When hexagonal MnRbCl₃ is calculated with r²SCAN+U+rVV10 shifted to the HSE06 gap, the refractive index at long wavelengths is 1.73, the electronic permittivity is 3.01, the refractive index at 589 nm is 1.76, the birefringence at long wavelengths is 0.008, the birefringence at 589 nm is 0.008 and the Abbe number is 40. Measurements on it find a refractive index of 1.696 (at 589 nm, least principal value). We ran r²SCAN+rVV10 on orthorhombic C₃H₁₀Cd₂N₂Se₂ [Cmc2₁, #36] and found that its nearest neighbours (N–H) is 1.02 Å, its nearest neighbours (H–C) is 1.10 Å, its nearest neighbours (N–Cd) is 2.34 Å and its nearest neighbours (H–Se) is 2.53 Å. We ran r²SCAN+U+rVV10 on monoclinic MnRbCsCl₄ [P2₁/m, #11] and found that its field gradient Vzz (Cs) is 2.46 ×10²¹ V/m², its field gradient's asymmetry (Cs) is 0.89, its quadrupole coupling size (Cs) is 0.204 MHz, its highest NQR line (Cs) is 0.040 MHz, its field gradient Vzz (Rb) is -3.72 ×10²¹ V/m² and its field gradient's asymmetry (Rb) is 0.66. When tetragonal Bi₁₆O₂₅ [I-42m, #121] is calculated with DFT (r2SCAN), the magnetisation is 0.034 T.